With HSE06, we obtain for a (0 1 0)-oriented surface of Mg4 S1 Te3 [Pmn2$_1$] (Mg-terminated, with Te beneath, from the bulk band edges) an ionization potential of 6.39 eV.
With HSE06, we obtain for a Te-site vacancy in scandium sesquitelluride [Fddd] (32h position, fractional coordinates 0.12, 0.37, 0.54) (remark: further charges may be stable) an E(2+/+) - E$_{VBM}$ of 0.57 eV, an E$_{CBM}$ - E(2+/+) of 0.04 eV, an E(+/0) - E$_{VBM}$ of 0.61 eV and an E$_{CBM}$ - E(+/0) of 0.00 eV.
With r2SCAN+rVV10, we obtain for a (0 0 1)-oriented surface of Ag2 Hg1 Se2 Si1 Te2 [C2] (terminated by half a layer of Hg, with Te beneath) an average surface formation energy of 0.37 J m⁻² and an azimuthally averaged mean surface stress (tensile > 0) of 0.1 N/m.
Calculations on a Te-site vacancy in Ag2 Al1 Ga1 Te4 [I$\bar{4}$] with DD-RSH-CAM yield an E(2+/0) - E$_{VBM}$ of 0.49 eV, an E$_{CBM}$ - E(2+/0) of 1.48 eV, an E(0/−) - E$_{VBM}$ of 1.01 eV, an E$_{CBM}$ - E(0/−) of 0.96 eV, an E(−/2−) - E$_{VBM}$ of 1.32 eV and an E$_{CBM}$ - E(−/2−) of 0.65 eV.